Calculated properties

MACE-MPA-0 (machine-learned potential) run on anti-CdI2-type ditantalum carbide, neutral carbon vacancy, 27-site supercell, μ_Ta at the Ta-rich limit finished: E_form = 0.70 eV
PET-OMAD-S (machine-learned potential) run on iridium(IV) oxide (IrO2) in P42/mnm, neutral iridium vacancy, 24-site supercell, μ_Ir at the Ir-rich limit finished: E_form = 3.06 eV
PET-OMat-S (machine-learned potential) run on ordered Sc0.25Ga0.5Al0.25N in P-42m, neutral aluminum-on-gallium antisite defect, 32-site supercell, all Δμ = 0 relative to the elemental phases finished: E_form = -1.79 eV
SevenNet-l3i5 (machine-learned potential) run on ordered AlP0.75As0.25 in I-42m, neutral oxygen interstitial, (001) biaxial strain ε = -0.5%, 40-atom cell, relative to the pure elements finished: E_form = -1.71 eV